Q: What does r2SCAN+rVV10 give for Ba-doped tetragonal (P42/nmc) HfO2 with Ba on 3.12% of cation sites and compensating vacancies on 1.56% of O sites (epitaxial constraint: polar phase (001), biaxial strain -1%, orientation of lowest energy for this phase, 1 SQS, Hf31BaO63) (remark: the tetragonal cell is distorted, and is tetragonal only on average)?
A: The volume per cation is 33.14 Å^3 and the σ_∥ (mean in-plane stress, tensile positive) is -2.3 GPa.

Task: estimate the harmonic transition-state theory on r2SCAN+rVV10//rev-vdW-DF2 result for the reaction Ru(CH3NC(CH3)NCH2)(Me-amd)(CO)2* → Ru(Me-amd)(CO)2* + CH3NC(CH3)NCH2* on Ru(10-11) (Me-amd: N,N'-dimethylacetamidinate) (remark: the same calculation in rev-vdW-DF2 missed its lab check on barriers).
Answer: base-10 logarithm of the forward reaction rate constant in s⁻¹ at 200 °C 11.5, base-10 logarithm of the forward reaction rate constant in s⁻¹ at 300 °C 11.9, base-10 logarithm of the forward reaction rate constant in s⁻¹ at 400 °C 12.2 and log10 of the reverse rate constant in s⁻¹ at 300 °C, per site at unit coverages 1.1